{"compound": "B4 Co2 Mo1", "space_group": "Immm", "method": "DFT (LDA)", "remark": "doubtful: it includes the strain energy of another functional's geometry", "formation energy [eV per atom]": -0.46}
{"compound": "Ge2 Pt1 Zn1", "space_group": "Pnnm", "method": "DFT-PBEsol", "formation energy [eV per atom]": -0.21}